1. AlN(0001) with 3/4 ML of F (1 ML = one per top-layer Al atom), surface Al atom (bonded to 3 N, and to O of the adsorbate; 1.9 Å below the adsorbate-free surface's top heavy atom; one of 2 alike) beside intact adsorbed acetic acid, adsorbate coverage of 1.00 per nm²: PBEsol ΔSCF on r2SCAN+rVV10 geometries (remark: its lab check passed, but had no case like this; the slab has an unscreened polarization field; the slab's own field lowers the top's lines by roughly 0.55 eV against the substrate's; its calibration, in a metal, may not carry over; a bond of the surface opens) E_B(Al 2p3/2) (adsorbate-free surface E_vac = 0, calibrated to one experimental line) 80.28 eV